1. β-SrBr2: r2SCAN, harmonic min ω_opt(Γ) (r2SCAN, < 0 if imaginary) 104 cm-1, maximum Γ-point phonon frequency ω_max (r²SCAN, no non-analytic term correction) 115 cm-1, ω_min at cell-doubling q-points (r2SCAN, negative if imaginary) 35 cm-1, largest imaginary phonon frequency (r2SCAN, given as negative, 0 if none) 0 cm-1, highest phonon frequency calculated with r2SCAN 168 cm-1, r²SCAN mean phonon frequency 92 cm-1